DFT results

Task: estimate the LAK on r2SCAN geometries result for an O atom (neighbours In at 2.09 Å (which has 5 O), In at 2.20 Å (6 O), In at 2.36 Å (5 O), In at 2.50 Å (6 O); 3.47 Å from the defect) at an O vacancy holding one H (charge 0; as H on metal; the missing O was bonded to 1 In, 1 Ga and 2 Zn; nearest metals Zn at 1.7 Å, In at 2.1 Å, Ga at 2.3 Å, Zn at 2.4 Å and In at 3.4 Å) in a-InGaZnO$_{4}$ obtained at a quenching rate of 270 K ps⁻¹ (remark: not checked against measurements; a learned potential made the glass; it may ionize in a larger cell; this form is never the stable one in HSE06).
Answer: isotropic component of the ¹⁷O hyperfine tensor -46.2 MHz, principal ¹⁷O hyperfine coupling constant of smallest magnitude -38.1 MHz, ¹⁷O HFC tensor principal value of intermediate magnitude -38.3 MHz and ¹⁷O hyperfine coupling A$_{zz}$ (largest-magnitude principal value) -62.1 MHz

Q: What does LAK on r2SCAN geometries give for an O atom (neighbours In at 2.07 Å (which has 3 O), Zn at 2.09 Å (4 O), In at 2.12 Å (5 O), In at 2.23 Å (6 O); 3.03 Å from the defect) at an O vacancy (charge +1; the missing O was bonded to 2 In and 1 Zn; nearest metals In at 1.5 Å, In at 2.5 Å, Zn at 2.7 Å, Ga at 3.2 Å and In at 3.5 Å) in amorphous In-Ga-Zn oxide (In:Ga:Zn = 3:1:1) (remark: not checked against measurements; a learned potential made the glass; this form is never the stable one in HSE06)?
A: The isotropic component of the ¹⁷O hyperfine tensor is -57.3 MHz, the principal ¹⁷O hyperfine coupling constant of smallest magnitude is -43.5 MHz, the ¹⁷O HFC tensor principal value of intermediate magnitude is -43.9 MHz and the ¹⁷O hyperfine coupling A$_{zz}$ (largest-magnitude principal value) is -84.5 MHz.

Q: What does r2SCAN meta-GGA give for an O atom (neighbours Ga at 1.97 Å (which has 6 O), Ga at 2.00 Å (5 O), In at 2.11 Å (6 O), In at 2.30 Å (5 O); 3.09 Å from the defect) at an O vacancy (charge +1; the missing O was bonded to 1 In, 2 Ga and 1 Zn; nearest metals In at 2.1 Å, Ga at 2.4 Å, Zn at 2.6 Å, Ga at 2.8 Å and Zn at 3.2 Å) in amorphous indium gallium zinc oxide with an atomic ratio of In:Ga:Zn = 1:4:1 (remark: not checked against measurements; a learned potential made the glass; this form is never the stable one in HSE06)?
A: The isotropic component of the ¹⁷O hyperfine tensor is -40.8 MHz, the principal ¹⁷O hyperfine coupling constant of smallest magnitude is -33.6 MHz, the ¹⁷O HFC tensor principal value of intermediate magnitude is -33.7 MHz and the ¹⁷O hyperfine coupling A$_{zz}$ (largest-magnitude principal value) is -55.3 MHz.

Q: What does LAK on r2SCAN geometries give for an O atom (neighbours Ga at 1.81 Å (which has 4 O), Ga at 1.85 Å (4 O), In at 2.15 Å (5 O); 2.57 Å from the defect) at interstitial H (charge 0; as H on metal; nearest metals Ga at 2.2 Å, Ga at 2.9 Å, In at 3.1 Å, Ga at 3.3 Å and Ga at 3.3 Å) in amorphous In-Ga oxide (In:Ga = 1:5) (remark: a learned potential made the glass; the structure isn't a minimum in HSE06; this form is never the stable one in HSE06)?
A: The isotropic component of the ¹⁷O hyperfine tensor is -21.6 MHz, the principal ¹⁷O hyperfine coupling constant of smallest magnitude is -12.7 MHz, the ¹⁷O HFC tensor principal value of intermediate magnitude is -13.0 MHz and the ¹⁷O hyperfine coupling A$_{zz}$ (largest-magnitude principal value) is -39.2 MHz.

Q: What does LAK on r2SCAN geometries give for an O atom (neighbours Zn at 1.94 Å (which has 3 O), Zn at 1.99 Å (3 O), In at 2.25 Å (6 O), In at 2.26 Å (5 O); 2.8 Å from the defect) at an O vacancy (charge +1; the missing O was bonded to 1 In, 1 Ga and 2 Zn; nearest metals Zn at 1.7 Å, Zn at 2.0 Å, In at 2.3 Å, Ga at 2.9 Å and Ga at 3.7 Å) in amorphous indium gallium zinc oxide with an atomic ratio of In:Ga:Zn = 1:1:2 (remark: not checked against measurements; a learned potential made the glass; this form is never the stable one in HSE06)?
A: The isotropic component of the ¹⁷O hyperfine tensor is -53.9 MHz, the principal ¹⁷O hyperfine coupling constant of smallest magnitude is -43.5 MHz, the ¹⁷O HFC tensor principal value of intermediate magnitude is -43.9 MHz and the ¹⁷O hyperfine coupling A$_{zz}$ (largest-magnitude principal value) is -74.5 MHz.

Q: What does HSE06 on r2SCAN geometries give for an O atom (neighbours Zn at 1.97 Å (which has 5 O), In at 2.06 Å (3 O), In at 2.28 Å (6 O); 3.36 Å from the defect) at an O vacancy (charge +1; the missing O was bonded to 2 In and 2 Zn; nearest metals In at 1.8 Å, In at 2.3 Å, Zn at 2.5 Å, Zn at 2.9 Å and Zn at 2.9 Å) in amorphous oxide of In and Zn in the atomic ratio 1:3 (remark: not checked against measurements; a learned potential made the glass; it may ionize in a larger cell; this form is never the stable one in HSE06)?
A: The isotropic component of the ¹⁷O hyperfine tensor is -45.6 MHz, the principal ¹⁷O hyperfine coupling constant of smallest magnitude is -30.7 MHz, the ¹⁷O HFC tensor principal value of intermediate magnitude is -31.1 MHz and the ¹⁷O hyperfine coupling A$_{zz}$ (largest-magnitude principal value) is -75.2 MHz.

Q: What does r2SCAN meta-GGA give for an O atom (neighbours Ga at 1.83 Å (which has 4 O), Ga at 1.87 Å (3 O), Zn at 2.04 Å (4 O); 3.02 Å from the defect) at an O vacancy (charge +1; the missing O was bonded to 3 Ga; nearest metals Ga at 1.9 Å, Ga at 2.3 Å, Zn at 2.8 Å, Ga at 3.0 Å and Zn at 3.4 Å) in amorphous oxide of Ga and Zn in the atomic ratio 1:1 (remark: not checked against measurements; a learned potential made the glass; this form is never the stable one in HSE06)?
A: The isotropic component of the ¹⁷O hyperfine tensor is -83.0 MHz, the principal ¹⁷O hyperfine coupling constant of smallest magnitude is -73.0 MHz, the ¹⁷O HFC tensor principal value of intermediate magnitude is -73.0 MHz and the ¹⁷O hyperfine coupling A$_{zz}$ (largest-magnitude principal value) is -104 MHz.

Task: estimate the r2SCAN meta-GGA result for an O atom (neighbours Ga at 1.92 Å (which has 4 O), In at 2.23 Å (4 O), In at 2.23 Å (6 O); 3.18 Å from the defect) at an O vacancy holding one H (charge 0; as H on metal; the missing O was bonded to 1 In and 2 Ga; nearest metals In at 1.5 Å, Ga at 1.8 Å, Zn at 2.3 Å, Ga at 2.8 Å and Zn at 3.7 Å) in amorphous indium gallium zinc oxide with an atomic ratio of In:Ga:Zn = 1:2:1 (remark: not checked against measurements; a learned potential made the glass; this form is never the stable one in HSE06).
Answer: isotropic component of the ¹⁷O hyperfine tensor -36.2 MHz, principal ¹⁷O hyperfine coupling constant of smallest magnitude -19.6 MHz, ¹⁷O HFC tensor principal value of intermediate magnitude -19.9 MHz and ¹⁷O hyperfine coupling A$_{zz}$ (largest-magnitude principal value) -69.2 MHz

Q: What does HSE06 on r2SCAN geometries give for an O atom (neighbours Ga at 1.82 Å (which has 4 O), Ga at 1.87 Å (4 O), Ga at 2.00 Å (4 O); 2.22 Å from the defect) at an O vacancy (charge +1; the missing O was bonded to 2 Ga and 1 Zn; nearest metals Ga at 1.8 Å, Ga at 2.1 Å, Zn at 2.4 Å, Ga at 2.8 Å and Ga at 3.2 Å) in amorphous oxide of Ga and Zn in the atomic ratio 5:1 (remark: not checked against measurements; a learned potential made the glass; this form is never the stable one in HSE06)?
A: The isotropic component of the ¹⁷O hyperfine tensor is -107 MHz, the principal ¹⁷O hyperfine coupling constant of smallest magnitude is -96.0 MHz, the ¹⁷O HFC tensor principal value of intermediate magnitude is -96.0 MHz and the ¹⁷O hyperfine coupling A$_{zz}$ (largest-magnitude principal value) is -130 MHz.

Q: What does HSE06 on r2SCAN geometries give for an O atom (neighbours Zn at 1.98 Å (which has 4 O), In at 2.11 Å (6 O), In at 2.11 Å (6 O), In at 2.54 Å (7 O); 2.55 Å from the defect) at interstitial H (charge 0; as H on metal; nearest metals Zn at 1.7 Å, Zn at 2.3 Å, Ga at 2.9 Å, Ga at 3.2 Å and Ga at 3.3 Å) in amorphous indium gallium zinc oxide with an atomic ratio of In:Ga:Zn = 3:2:1 (remark: a learned potential made the glass; the structure isn't a minimum in HSE06; this form is never the stable one in HSE06)?
A: The isotropic component of the ¹⁷O hyperfine tensor is -48.9 MHz, the principal ¹⁷O hyperfine coupling constant of smallest magnitude is -31.2 MHz, the ¹⁷O HFC tensor principal value of intermediate magnitude is -31.4 MHz and the ¹⁷O hyperfine coupling A$_{zz}$ (largest-magnitude principal value) is -84.3 MHz.

Q: What does HSE06 on r2SCAN geometries give for an O atom (neighbours Ga at 1.80 Å (which has 4 O), Ga at 1.98 Å (5 O), In at 2.16 Å (4 O); 3.56 Å from the defect) at an O vacancy (charge +1; the missing O was bonded to 1 In, 1 Ga and 1 Zn; nearest metals Ga at 1.7 Å, Zn at 2.0 Å, In at 2.1 Å, In at 3.2 Å and Zn at 3.5 Å) in amorphous indium gallium zinc oxide with an atomic ratio of In:Ga:Zn = 2:3:1 (remark: not checked against measurements; a learned potential made the glass; this form is never the stable one in HSE06)?
A: The isotropic component of the ¹⁷O hyperfine tensor is -32.7 MHz, the principal ¹⁷O hyperfine coupling constant of smallest magnitude is -23.1 MHz, the ¹⁷O HFC tensor principal value of intermediate magnitude is -23.2 MHz and the ¹⁷O hyperfine coupling A$_{zz}$ (largest-magnitude principal value) is -51.9 MHz.

Task: estimate the HSE06 on r2SCAN geometries result for an O atom (neighbours Ga at 1.85 Å (which has 4 O), Ga at 1.88 Å (4 O), In at 2.09 Å (5 O); 2.36 Å from the defect) at interstitial H (charge 0; as H on metal; nearest metals Ga at 2.0 Å, Ga at 2.7 Å, Ga at 2.8 Å, Ga at 3.0 Å and Ga at 3.1 Å) in amorphous oxide of In and Ga in the atomic ratio 1:2 (remark: a learned potential made the glass; this form is never the stable one in HSE06).
Answer: isotropic component of the ¹⁷O hyperfine tensor -38.2 MHz, principal ¹⁷O hyperfine coupling constant of smallest magnitude -29.8 MHz, ¹⁷O HFC tensor principal value of intermediate magnitude -30.3 MHz and ¹⁷O hyperfine coupling A$_{zz}$ (largest-magnitude principal value) -54.5 MHz

Q: What does LAK on r2SCAN geometries give for an O atom (neighbours Ga at 1.85 Å (which has 4 O), Zn at 1.89 Å (4 O), In at 2.16 Å (4 O); 2.81 Å from the defect) at an O vacancy (charge +1; the missing O was bonded to 2 In and 2 Zn; nearest metals In at 2.0 Å, Zn at 2.1 Å, Zn at 2.3 Å, In at 2.8 Å and Zn at 3.2 Å) in amorphous indium gallium zinc oxide with an atomic ratio of In:Ga:Zn = 1:3:2 (remark: not checked against measurements; a learned potential made the glass; this form is never the stable one in HSE06)?
A: The isotropic component of the ¹⁷O hyperfine tensor is -109 MHz, the principal ¹⁷O hyperfine coupling constant of smallest magnitude is -99.0 MHz, the ¹⁷O HFC tensor principal value of intermediate magnitude is -99.0 MHz and the ¹⁷O hyperfine coupling A$_{zz}$ (largest-magnitude principal value) is -130 MHz.

Q: What does LAK on r2SCAN geometries give for an O atom (neighbours Ga at 1.88 Å (which has 5 O), Zn at 2.00 Å (4 O), In at 2.12 Å (6 O); 2.57 Å from the defect) at an O vacancy holding two H (charge +1; as two H on metals; the missing O was bonded to 4 Zn; nearest metals Zn at 1.8 Å, Zn at 1.9 Å, Zn at 1.9 Å, Zn at 2.1 Å and Ga at 3.5 Å) in amorphous In-Ga-Zn oxide (In:Ga:Zn = 5:1:6) (remark: a learned potential made the glass; the structure isn't a minimum in HSE06; this form is never the stable one in HSE06)?
A: The isotropic component of the ¹⁷O hyperfine tensor is -18.3 MHz, the principal ¹⁷O hyperfine coupling constant of smallest magnitude is -7.1 MHz, the ¹⁷O HFC tensor principal value of intermediate magnitude is -7.3 MHz and the ¹⁷O hyperfine coupling A$_{zz}$ (largest-magnitude principal value) is -40.6 MHz.

Task: estimate the r2SCAN meta-GGA result for an O atom (neighbours Zn at 1.97 Å (which has 4 O), Zn at 2.04 Å (4 O), Zn at 2.07 Å (4 O), In at 2.12 Å (4 O); 3.04 Å from the defect) at an O vacancy (charge +1; the missing O was bonded to 4 In; nearest metals In at 2.1 Å, In at 2.3 Å, In at 2.4 Å, In at 2.4 Å and Zn at 3.3 Å) in amorphous In-Zn oxide (In:Zn = 1:1) (remark: not checked against measurements; a learned potential made the glass; it may ionize in a larger cell; this form is never the stable one in HSE06).
Answer: isotropic component of the ¹⁷O hyperfine tensor -51.6 MHz, principal ¹⁷O hyperfine coupling constant of smallest magnitude -42.5 MHz, ¹⁷O HFC tensor principal value of intermediate magnitude -42.7 MHz and ¹⁷O hyperfine coupling A$_{zz}$ (largest-magnitude principal value) -69.5 MHz

Task: estimate the LAK on r2SCAN geometries result for an O atom (neighbours Ga at 1.85 Å (which has 4 O), Zn at 1.93 Å (3 O), Zn at 2.23 Å (4 O), In at 2.37 Å (5 O); 3.3 Å from the defect) at an O vacancy (charge +1; the missing O was bonded to 4 Zn; nearest metals Zn at 1.9 Å, Zn at 1.9 Å, Zn at 2.7 Å, Zn at 2.7 Å and Zn at 3.4 Å) in amorphous indium gallium zinc oxide with an atomic ratio of In:Ga:Zn = 1:1:4 (remark: not checked against measurements; a learned potential made the glass; it may ionize in a larger cell; this form is never the stable one in HSE06).
Answer: isotropic component of the ¹⁷O hyperfine tensor -32.4 MHz, principal ¹⁷O hyperfine coupling constant of smallest magnitude -24.3 MHz, ¹⁷O HFC tensor principal value of intermediate magnitude -24.8 MHz and ¹⁷O hyperfine coupling A$_{zz}$ (largest-magnitude principal value) -48.1 MHz